Computed values

* ZrLi₄CO₆ (C2): r2SCAN Zr-site bond length averaged over the 3 nearest neighbours 1.953 angstrom